{"compound": "ferroelectric Pca2_1 HfO2(111) film sandwiched between Ru(0001) electrodes under short-circuit conditions", "system": "6 cation planes thick, hcp Ru strained to fit the film, abrupt single-domain model, polarization counted from cubic fluorite, with 1/2 O added and 1/2 H added for each outermost cation at its top interface, polarized toward the top interface", "method": "LDA on r2SCAN+rVV10 geometries", "remark": "not checked against measurements; includes any change in the interface's reconstruction", "energy of OH addition to the stoichiometric interface with respect to O2 and H2 at 0 K, uncorrected [eV per OH added]": -3.69}